At the PBE level, Ni6BSn2 (P-62m) shows an atomic volume of 12.7 A^3/atom.
According to PBE, BiNbSe4 (Cmmm) (remark: doubtful) has a DOS near EF (about ±0.2 eV) of 0.311 states/eV per atom.
According to r2SCAN+rVV10, ZrN (P63/mmc) has a DOS near EF (about ±0.2 eV) of 0.305 states/eV per atom and a mean Fermi speed of 6.289 10⁵ m/s.
According to PET-OMat-S (machine-learned potential), BiAgLi2 (Fm-3m) has a formation enthalpy of -0.33 eV per atom.
According to SevenNet-l3i5 (machine-learned potential), Co3IrGeSi3 (R3) (at p = 6 GPa) has an atomic volume of 11.6 A^3/atom.
According to PBE, Hg10SSe8Te (Cm) (remark: doubtful: it includes the strain energy of another functional's geometry) has a formation enthalpy of -0.16 eV per atom.
According to PW91, MoWNb (P3m1) (at p = 6 GPa) has an atomic volume of 16.1 A^3/atom.
According to PBEsol, TlWNa2F6 (Fm-3m) has a DOS near EF (about ±0.2 eV) of 1.460 states/eV per atom.